Computed values

* orthorhombic Ba<sub>2</sub>Pt<sub>4</sub>Cu<sub>5</sub>Au in Cmmm: GGA-PBEsol volume per atom 17.8 Å^3/atom